Computed values

compound  space group  method  result  experiment
NiB  Cmcm  r2SCAN meta-GGA  mass density 7.31 g/cc; energy relative to competing phases 2 meV/atom; E_coh 5.67 eV/atom; total density of states (TDOS) at EF 0.26 per eV per atom  density = 7.13 g/cm³ (CrB type)
CuWMoO7  C2  r2SCAN meta-GGA  mass density 5.72 g/cc; energy relative to competing phases 53 meV/atom; E_coh 5.60 eV/atom  -
CrLuMgO4  Imma, #74  r2SCAN meta-GGA  mass density 6.30 g/cc; energy relative to competing phases 119 meV/atom; E_coh 5.99 eV/atom  -
AlAsGe  P3m1, #156  r2SCAN meta-GGA  mass density 4.20 g/cc; energy relative to competing phases 52 meV/atom; E_coh 3.81 eV/atom  -
(NOF2)(BF4)  P1  r2SCAN+rVV10  mass density 2.49 g/cc; energy relative to competing phases 53 meV/atom; E_coh 3.82 eV/atom  -
NaPrSe3Sn  C2, #5  r2SCAN+rVV10  mass density 5.25 g/cc; energy relative to competing phases 26 meV/atom  -
GaPr8Y  P4/mmm, #123  r2SCAN meta-GGA  mass density 6.20 g/cc; energy relative to competing phases 39 meV/atom; total density of states (TDOS) at EF 0.92 per eV per atom  -
ScCoBC  P4/nmm  DFT (PBEsol)  mass density 5.09 g/cc; energy relative to competing phases 102 meV/atom; total density of states (TDOS) at EF 0.61 per eV per atom  -
AlB2Co2  Cmmm, #65  r2SCAN meta-GGA  mass density 6.25 g/cc; energy relative to competing phases 69 meV/atom; E_coh 5.35 eV/atom; total density of states (TDOS) at EF 0.36 per eV per atom  -
O4SeTi  Pna2_1, #33  r2SCAN+rVV10  mass density 4.32 g/cc; energy relative to competing phases 255 meV/atom; E_coh 5.02 eV/atom  -
Cu5Si  P-62m, #189  r2SCAN meta-GGA  mass density 8.31 g/cc; energy relative to competing phases 15 meV/atom; E_coh 4.08 eV/atom; total density of states (TDOS) at EF 0.31 per eV per atom  Cu5Si (cubic, P4332): density = 7.9 g/cm³
Mg3Pb2  R-3c  r2SCAN meta-GGA  mass density 6.08 g/cc; E_coh 2.22 eV/atom; total density of states (TDOS) at EF 0.252 per eV per atom  -
B5BeSc3  P-62m, #189  r2SCAN meta-GGA  mass density 3.44 g/cc; energy relative to competing phases 59 meV/atom; E_coh 5.91 eV/atom; total density of states (TDOS) at EF 0.29 per eV per atom  -
Be2GeN4Si  I-4, #82  r2SCAN meta-GGA  mass density 4.15 g/cc; energy relative to competing phases 7 meV/atom; E_coh 5.49 eV/atom  -
C3TiV2  P-3m1, #164  r2SCAN meta-GGA  mass density 5.54 g/cc; energy relative to competing phases 42 meV/atom; E_coh 6.83 eV/atom; total density of states (TDOS) at EF 0.42 per eV per atom  -
Sc4In2O9  P-3c1  r2SCAN meta-GGA  mass density 5.08 g/cc; energy relative to competing phases 45 meV/atom; E_coh 6.24 eV/atom  -